Computed values

1. Y4Co3Zn (Pmm2, No. 25), neutral Zn on the Co site (site 2 of 3), 32-atom host supercell: DFT-PBEsol (remark: doubtful: it relaxed to a cell whose proportions differ from the given one's by over 8%) electronic density of states near the Fermi level (within about 0.4 eV) 1.039 states/eV per atom, spin polarization around the Fermi energy -15.71 %, total spin moment per cell 3.571 Bohr magnetons, maximum site-projected spin moment 0.650 Bohr magnetons
2. Zr3Ge2 (P4/mbm, No. 127), neutral vacant Zr site (6-fold site), 30-atom host supercell: DFT (LDA) electronic density of states near the Fermi level (within about 0.4 eV) 0.741 states/eV per atom